Computed values

## SnSi4C5 (No. 160), boron substituting for carbon (B_{C}) (site 5 of 5), sublattice concentration 1/15
PBE results
energy of substitution: 1.6 eV

## HfZrC2 (R-3m), Cl substituting for C, 1 in 14
PBEsol results
energy of substitution: 0.0 eV